First-principles data

r2SCAN+rVV10 with HSE06 band edges gives La replacing Pb (La_Pb) in PbIBr in Pnma (in the growth regime where the defect forms most readily) (remark: further charges may be stable) a ΔHf (EF = E_VBM + Eg/2) of 0.04 eV.
r2SCAN+rVV10 with HSE06 band edges predicts that Ag replacing Hg (Ag_Hg) in HgNO4H in P2_1/c has an unpaired electron number in the q = +1 state of 0.00, an unpaired electron number in the q = 0 state of 1 and an unpaired electron number in the q = -1 state of 0.00.
r2SCAN with HSE06 band edges predicts that Si replacing Al (Si_Al) in AlInCu2Se4 in I-4 (in the growth regime where the defect forms most readily) has a ΔHf (EF = E_VBM + Eg/2) of 0.43 eV.
DFT (r2SCAN) predicts that a CuBaSF(102) slab in P4/nmm (outermost layer CuF, subsurface Ba, from the bulk band edges) has a CBM depth below vacuum of 1.39 eV.